r2SCAN meta-GGA run on LaCuOSe in P4/nmm finished: magnetic moment per atom = 0.0 μB/atom